Simulation summary

AlGa₃S₂Se₄ (P1) by DFT (r2SCAN) → density 4.213 g/cm³, mean distance to the nearest neighbour 2.295 Å, lattice constant a 6.623 Å, lattice constant b 6.624 Å, lattice constant c 6.753 Å, mean distance from Ga to its 4 nearest neighbours 2.391 Å
MoTaNbAlC₃ (Pm) by DFT (r2SCAN) → density 8.821 g/cm³, mean distance to the nearest neighbour 2.126 Å, lattice constant a 5.377 Å, lattice constant b 3.105 Å, lattice constant c 9.924 Å, β of the conventional cell 100.4 °
BaSr₃Pd₄Te₄ (C2) by hybrid DFT (HSE06) → density 6.654 g/cm³, mean distance to the nearest neighbour 2.918 Å, lattice constant a 6.405 Å, lattice constant b 16.26 Å, lattice constant c 6.403 Å, β of the conventional cell 90.31 °
AsNF2 (Cmc21) by HSE06+D3 → density 3.382 g/cm³, mean distance to the nearest neighbour 1.705 Å, lattice constant a 8.815 Å, lattice constant b 5.529 Å, lattice constant c 5.115 Å, mean distance from As to its 4 nearest neighbours 1.707 Å
Mn₃Cr₅Fe₃Si₅ (R3m) by DFT (PBEsol) (remark: doubtful) → density 6.888 g/cm³, mean distance to the nearest neighbour 2.372 Å, lattice constant a 7.920 Å, lattice constant c 9.756 Å, mean distance from Fe to its 14 nearest neighbours 2.591 Å, mean distance from Cr to its 14 nearest neighbours 2.592 Å
Sc₂CoRh₃Sn₂ (Fmmm) by DFT (r2SCAN) → density 8.960 g/cm³, mean distance to the nearest neighbour 2.754 Å, lattice constant a 6.994 Å, lattice constant b 8.512 Å, lattice constant c 8.654 Å, mean distance from Co to its 8 nearest neighbours 2.768 Å
Ti₃Cu₂AgS₈ (R-3m) by DFT (PBEsol) → density 4.269 g/cm³, mean distance to the nearest neighbour 2.289 Å, lattice constant a 6.950 Å, lattice constant c 17.71 Å, mean distance from Cu to its 4 nearest neighbours 2.231 Å, mean distance from Ag to its 4 nearest neighbours 2.544 Å
CaSnZnCdO₄ (Pm) by hybrid DFT (HSE06) → density 5.048 g/cm³, mean distance to the nearest neighbour 2.068 Å, lattice constant a 5.099 Å, lattice constant b 3.554 Å, lattice constant c 7.453 Å, β of the conventional cell 102.6 °